First-principles data

r2SCAN+rVV10 predicts that the reaction Zn-O + H2 → Zn-H + H-O of one molecule with one Zn-O bond in InGaZnO₄ with an amorphous structure (at one 1.99 Å bond picked as typical, with the attacked Zn bonded to 4 O, and the leaving O to 3 Zn and 1 In at angles of 107°, 108° and 126° to the bond, in the product) (remark: a learned potential made the glass; other bonds change too; reducing the cations instead may be far more favourable) has a Zn–O distance (attacked atom to leaving atom) of 2.70 Å, a r(Zn_attacked–H_mol) for the molecule's attacking atom of 1.72 Å, a distance between the attacking H of the molecule and the transferred H of 1.36 Å and a r(leaving O···transferred H) of 1.00 Å. r2SCAN+rVV10 gives the reaction Zn-O + H2 → Zn-H + H-O of one molecule with one Zn-O bond in amorphous ZnSnO3 (at one 2.07 Å bond picked for a low transition state, with the attacked Zn bonded to 4 O, and the leaving O to 3 Zn and 1 Sn at angles of 97°, 111° and 125° to the bond, with the molecule beside it, before it reacts) (remark: a learned potential made the glass; other bonds change too) a Zn–O distance (attacked atom to leaving atom) of 4.25 Å, a r(Zn_attacked–H_mol) for the molecule's attacking atom of 2.66 Å, a distance between the attacking H of the molecule and the transferred H of 0.76 Å and a r(leaving O···transferred H) of 1.93 Å.